{"formula": "HfSn2S6", "sg": "P-31m", "case": "sheet, 1 layer", "xc": "HISS", "CBM depth below vacuum [eV]": 5.55}
{"formula": "In5P2AsSb2", "sg": "Imm2", "case": "(100) surface plane, 4.4 Å film", "xc": "PBEsol", "CBM depth below vacuum [eV]": 3.68}
{"formula": "ordered AgCl0.5Br0.5", "sg": "Fmm2", "case": "(010) surface plane, 5.9 Å film", "xc": "PBEsol+D3(BJ)", "CBM depth below vacuum [eV]": 4.08}
{"formula": "Fe2O3", "case": "(100) film, about 10 Å thick, with Al for the outermost Fe", "xc": "r2SCAN", "remark": "doubtful", "CBM depth below vacuum [eV]": 5.07}
{"formula": "In2Ga6Se7S", "sg": "Cm", "case": "sheet, 2 layers", "xc": "HISS", "remark": "doubtful", "CBM depth below vacuum [eV]": 3.61}
{"formula": "BaSe3", "sg": "Cmcm", "case": "(001) surface plane, 11.7 Å film", "xc": "HSE06", "CBM depth below vacuum [eV]": 3.54}
{"formula": "MnPdO4", "sg": "C2/m", "case": "sheet, 1 layer", "xc": "r2SCAN", "remark": "not the ground state", "CBM depth below vacuum [eV]": 6.57}
{"formula": "Cd2Zn3Se2Te3", "sg": "Cm", "case": "(010) surface, 8.6 Å film", "xc": "PBEsol", "CBM depth below vacuum [eV]": 3.82}
{"formula": "K2Pt", "sg": "Fm-3m", "case": "(311) surface plane, 11.3 Å film", "xc": "PBEsol", "CBM depth below vacuum [eV]": 2.19}
{"formula": "KLiS", "sg": "P4/nmm", "case": "(100) surface, 4.3 Å film", "xc": "HSE06", "CBM depth below vacuum [eV]": 0.96}
{"formula": "ZrTiO4", "sg": "I41md", "case": "(110) surface, 7.1 Å film", "xc": "r2SCAN", "CBM depth below vacuum [eV]": 4.75}
{"formula": "LaOH", "sg": "R-3m", "case": "(11-20) surface plane, 8.0 Å film", "xc": "PBEsol", "CBM depth below vacuum [eV]": 1.34}